Computed values

Within DD-PBE0 on HSE06 geometries, an interstitial hydrogen atom next to an interstitial hydrogen atom in ordered Hf0.5Zr0.5O2 (Pc, no. 7) (polar orthorhombic phase, Hf and Zr in alternate (001) planes, charge -1, spin 1/2, about C1 symmetry, nucleus: Zr with 7 O at 2.06 to 2.33 Å and 1 H at 2.22 Å, 3.71 Å from the atom with the most spin) (remark: hardly checked against measurements for such a metal; this charge is never the stable one; much of the isotropic part may be the PAW potential's error; the isotropic part is numerically unsure by about 3 MHz; the orbital term is left out, and may be large; the isotropic part lacks core polarization) is found to have a ⁹¹Zr isotropic hyperfine coupling constant of 14.4 MHz.
Within DD-PBE0 on HSE06 geometries, an interstitial hydrogen atom next to an interstitial hydrogen atom in baddeleyite (ZrO2) (charge +1, spin 1/2, about C1 symmetry, nucleus: Zr with 7 O at 2.07 to 2.27 Å, 3.25 Å from the atom with the most spin) (remark: hardly checked against measurements for such a metal; this charge is never the stable one; much of the isotropic part may be the PAW potential's error; the isotropic part is numerically unsure by about 3 MHz; the orbital term is left out, and may be large; the isotropic part lacks core polarization) is found to have a ⁹¹Zr isotropic hyperfine coupling constant of 28.6 MHz.